Simulation summary

CdGeN2 (Pna21), carriers: electrons
functional: HSE06
smallest principal electron effective mass (HSE06): 0.18 m_e
maximum eigenvalue of the electron effective mass tensor at the HSE06 level: 0.20 m_e
electron density-of-states effective mass (HSE06): 0.18 m_e
assured electron DOS mass mde calculated with the HSE06 hybrid functional: 0.18 m_e
electron Fermi-surface complexity factor calculated with the HSE06 hybrid functional: 1
assured Nv*K* for electrons (HSE06): 1